Simulation summary

## ordered Hg0.5Zn0.5Te (space group No. 122)
an optimally tuned hybrid (PBE-based, with a spin-orbit correction) results
theoretical direct–fundamental bandgap difference (optimally tuned hybrid functional): 0.00 eV

## Sc3Zr4Tc16Zn (space group No. 156)
r2SCAN results
shear modulus: 40 GPa
Young's modulus: 112 GPa

## LiBe2NOF6 (space group No. 152), (10-10) face
r2SCAN+D3 results
γ_surf: 0.3 J m-2

## Cs3H2I (space group No. 164)
r2SCAN+rVV10 results
volume: 39 Å^3/atom

## Zr2CN (space group No. 123)
r2SCAN results
shear modulus: 184 GPa
Young's modulus: 443 GPa

## Rb4Mg3Hg3Te8 (space group No. 23)
r2SCAN+rVV10 results
magnetization M: 0.0 μB/atom

## LiGe2Br5 (space group No. 8), (11-4) face
r2SCAN+rVV10 results
γ_surf: 0.2 J m-2

## Na7BiMg2HgTeO12 (space group No. 5)
r2SCAN results
volume: 12 Å^3/atom

## Ca2CrHf4V2Si3O24 (space group No. 5)
r2SCAN results
volume: 15 Å^3/atom

## TlAu3S2 (space group P-3m1)
PBEsol results
magnetization M: 0.0 μB/atom

## Fe2O3 (space group No. 33)
r2SCAN+U results
shear modulus: 66 GPa
Young's modulus: 176 GPa
experiment: Fe2O3 (hematite, R-3c): shear modulus = 95.2 GPa, Young's modulus = 200 GPa (approximate)

## ZrF2 (space group P-1)
r2SCAN results
volume: 14 Å^3/atom